Formula, System, Method, W-H distance (breaking bond) [Å], W-H Mayer bond order (breaking bond), H-N distance (breaking bond) [Å], H-N Mayer bond order (breaking bond), W-N distance (forming bond) [Å], W-N Mayer bond order (forming bond)
transition state of the gas-phase protolysis WH2Cp2 + HN(CH3)2 → WH(N(CH3)2)Cp2 + H2, on the singlet potential energy surface, ωB97X-D3(BJ), 2.52, 0.59, 1.09, 0.72, 2.25, 0.43